DFT results

baddeleyite-type scandium oxyfluoride | LDA | calculated band-gap energy: 4.41 eV
Sn2CdMgSb4 (I-4), with the lattice vectors of MgZnSn2Sb4 | PBEsol | calculated band-gap energy: 0.17 eV
BiOF (bismuth oxyfluoride) (R-3m) | DD-RSH-CAM | calculated band-gap energy: 5.08 eV; vs measured: BiOF (P4/nmm): band gap 3.4 eV
Al5SiS4 (I4/m), at 4 GPa | HSE06 | calculated band-gap energy: 0.00 eV
LuCaNaH6 (P-6), +1.6% biaxial strain in (11-20), no Poisson relaxation | HSE06 | calculated band-gap energy: 4.17 eV
CS2 (carbon disulfide) (Pbcn), at 6 GPa | HSE06+D3(BJ) | calculated band-gap energy: 2.50 eV
Cd2PbSeTe2 (P3m1) | r2SCAN+SOC | calculated band-gap energy: 0.40 eV
K3SeO4F (I4/mcm), sheared by +0.75% between the [100] and [001] axes | r²SCAN | calculated band-gap energy: 4.84 eV
PdCuSc3 (P2/m) | r²SCAN | calculated band-gap energy: 0.00 eV
In4SeS (R-3m), at 1 GPa | HSE06 | calculated band-gap energy: 0.00 eV
Ti2InAl (P4/mmm), -1.6% biaxial strain in the (100) plane | vdW-DF3-opt2 | calculated band-gap energy: 0.00 eV
PdK2S2 (Cmc2_1) | OFR2 | calculated band-gap energy: 1.18 eV